Computed values

With r²SCAN, we obtain for Ti8C3N3S2 in P-3m1 a Ti 3d partial density of states at the Fermi level per eV per Ti atom of 0.51, a C 2p partial density of states at the Fermi level per eV per C atom of 0.061, a N 2p partial density of states at the Fermi level per eV per N atom of 0.059 and a S 3p partial density of states at the Fermi level per eV per S atom of 0.051. With r²SCAN, we obtain for La2Au3InAl4 in P-4m2 a La 5d partial density of states at the Fermi level per eV per La atom of 0.74, a La 4f partial density of states at the Fermi level per eV per La atom of 0.083, an Au 5d partial density of states at the Fermi level per eV per Au atom of 0.076, an In 5s partial density of states at the Fermi level per eV per In atom of 0.027, an In 5p partial density of states at the Fermi level per eV per In atom of 0.21 and an Al 3p partial density of states at the Fermi level per eV per Al atom of 0.28. With r²SCAN, we obtain for Pd3Pt2In2 in C2/m a Pd 4d partial density of states at the Fermi level per eV per Pd atom of 0.30, a Pt 5d partial density of states at the Fermi level per eV per Pt atom of 0.36, an In 5s partial density of states at the Fermi level per eV per In atom of 0.074 and an In 5p partial density of states at the Fermi level per eV per In atom of 0.27. With r²SCAN, we obtain for Cu4Zn3Al in I4/mmm a Cu 3d partial density of states at the Fermi level per eV per Cu atom of 0.060, a Zn 3d partial density of states at the Fermi level per eV per Zn atom of 0.007 and an Al 3p partial density of states at the Fermi level per eV per Al atom of 0.33. Calculations on MoRh3Pt12 in P4/mmm with r²SCAN yield a Mo 4d partial density of states at the Fermi level per eV per Mo atom of 1.36, a Rh 4d partial density of states at the Fermi level per eV per Rh atom of 1.98 and a Pt 5d partial density of states at the Fermi level per eV per Pt atom of 1.15. With r²SCAN, we obtain for CaLaIrO6 in P-31c a Ca 3d partial density of states at the Fermi level per eV per Ca atom of 0.047, a La 5d partial density of states at the Fermi level per eV per La atom of 0.049, a La 4f partial density of states at the Fermi level per eV per La atom of 0.058, an Ir 5d partial density of states at the Fermi level per eV per Ir atom of 1.49 and an O 2p partial density of states at the Fermi level per eV per O atom of 0.45. Calculations on Ba8Bi5Se in I-4 with r2SCAN+rVV10 yield a Ba 5d partial density of states at the Fermi level per eV per Ba atom of 0.26, a Bi 6s partial density of states at the Fermi level per eV per Bi atom of 0.005, a Bi 6p partial density of states at the Fermi level per eV per Bi atom of 1.28 and a Se 4p partial density of states at the Fermi level per eV per Se atom of 0.058. With r²SCAN, we obtain for Ba2Pd in Pnnm a Ba 5d partial density of states at the Fermi level per eV per Ba atom of 0.33 and a Pd 4d partial density of states at the Fermi level per eV per Pd atom of 0.027. Calculations on ordered Hf2.5Zr0.5N2 in C2/m with r²SCAN yield a Hf 5d partial density of states at the Fermi level per eV per Hf atom of 0.63, a Zr 4d partial density of states at the Fermi level per eV per Zr atom of 0.35 and a N 2p partial density of states at the Fermi level per eV per N atom of 0.10. Calculations on Ir2CoGa in Fm-3m with r²SCAN yield an Ir 5d partial density of states at the Fermi level per eV per Ir atom of 0.55, a Co 3d partial density of states at the Fermi level per eV per Co atom of 2.97, a Ga 4s partial density of states at the Fermi level per eV per Ga atom of 0.041 and a Ga 4p partial density of states at the Fermi level per eV per Ga atom of 0.099. Calculations on ScRuIrSi2 in I-4m2 with r²SCAN yield a Sc 3d partial density of states at the Fermi level per eV per Sc atom of 0.50, a Ru 4d partial density of states at the Fermi level per eV per Ru atom of 0.34, an Ir 5d partial density of states at the Fermi level per eV per Ir atom of 0.20 and a Si 3p partial density of states at the Fermi level per eV per Si atom of 0.12. Calculations on Ca2Pd5Zn4 in Fmmm with r²SCAN yield a Ca 3d partial density of states at the Fermi level per eV per Ca atom of 0.34, a Pd 4d partial density of states at the Fermi level per eV per Pd atom of 0.15 and a Zn 3d partial density of states at the Fermi level per eV per Zn atom of 0.009. Calculations on RbPdNp2S4 in Cmcm with r²SCAN yield a Pd 4d partial density of states at the Fermi level per eV per Pd atom of 0.44, a Np 6d partial density of states at the Fermi level per eV per Np atom of 0.045, a Np 5f partial density of states at the Fermi level per eV per Np atom of 0.34 and a S 3p partial density of states at the Fermi level per eV per S atom of 0.10. Calculations on Y3Ni2Ag in P4/mmm with r²SCAN yield an Y 4d partial density of states at the Fermi level per eV per Y atom of 0.69, a Ni 3d partial density of states at the Fermi level per eV per Ni atom of 0.49 and an Ag 4d partial density of states at the Fermi level per eV per Ag atom of 0.055. Calculations on Sc2Bi in I4/mmm with r²SCAN yield a Sc 3d partial density of states at the Fermi level per eV per Sc atom of 0.94, a Bi 6s partial density of states at the Fermi level per eV per Bi atom of 0.003 and a Bi 6p partial density of states at the Fermi level per eV per Bi atom of 0.061. With r²SCAN, we obtain for VRuP in P2_1/m a V 3d partial density of states at the Fermi level per eV per V atom of 0.77, a Ru 4d partial density of states at the Fermi level per eV per Ru atom of 0.35 and a P 3p partial density of states at the Fermi level per eV per P atom of 0.083. With r2SCAN+U, we obtain for CoCrO4 in I4_1md a Co 3d partial density of states at the Fermi level per eV per Co atom of 0.26, a Cr 3d partial density of states at the Fermi level per eV per Cr atom of 0.24 and an O 2p partial density of states at the Fermi level per eV per O atom of 0.19. Calculations on InZrTe2 in P-3m1 with r2SCAN+rVV10 yield an In 5s partial density of states at the Fermi level per eV per In atom of 0.044, an In 5p partial density of states at the Fermi level per eV per In atom of 0.29, a Zr 4d partial density of states at the Fermi level per eV per Zr atom of 1.01, a Te 5s partial density of states at the Fermi level per eV per Te atom of 0.011 and a Te 5p partial density of states at the Fermi level per eV per Te atom of 0.087. With r²SCAN, we obtain for WCoRh2 in Amm2 a W 5d partial density of states at the Fermi level per eV per W atom of 0.38, a Co 3d partial density of states at the Fermi level per eV per Co atom of 0.49 and a Rh 4d partial density of states at the Fermi level per eV per Rh atom of 0.40. With r²SCAN, we obtain for Ni8ZnGe2 in Immm a Ni 3d partial density of states at the Fermi level per eV per Ni atom of 0.71, a Zn 3d partial density of states at the Fermi level per eV per Zn atom of 0.013, a Ge 4s partial density of states at the Fermi level per eV per Ge atom of 0.046 and a Ge 4p partial density of states at the Fermi level per eV per Ge atom of 0.22. With r²SCAN, we obtain for Ni3InGe2 in P6/mmm a Ni 3d partial density of states at the Fermi level per eV per Ni atom of 0.29, an In 5s partial density of states at the Fermi level per eV per In atom of 0.038, an In 5p partial density of states at the Fermi level per eV per In atom of 0.15, a Ge 4s partial density of states at the Fermi level per eV per Ge atom of 0.029 and a Ge 4p partial density of states at the Fermi level per eV per Ge atom of 0.22. With r²SCAN, we obtain for Rh2AuIn4 in R-3m a Rh 4d partial density of states at the Fermi level per eV per Rh atom of 0.45, an Au 5d partial density of states at the Fermi level per eV per Au atom of 0.056, an In 5s partial density of states at the Fermi level per eV per In atom of 0.066 and an In 5p partial density of states at the Fermi level per eV per In atom of 0.36. Calculations on AgBiO3 in Cmmm with r²SCAN yield an Ag 4d partial density of states at the Fermi level per eV per Ag atom of 0.21, a Bi 6s partial density of states at the Fermi level per eV per Bi atom of 0.14, a Bi 6p partial density of states at the Fermi level per eV per Bi atom of 0.024 and an O 2p partial density of states at the Fermi level per eV per O atom of 0.22. With r²SCAN, we obtain for Hf2Nb4C3P3 in C2/c a Hf 5d partial density of states at the Fermi level per eV per Hf atom of 0.26, a Nb 4d partial density of states at the Fermi level per eV per Nb atom of 0.49, a C 2p partial density of states at the Fermi level per eV per C atom of 0.062 and a P 3p partial density of states at the Fermi level per eV per P atom of 0.082.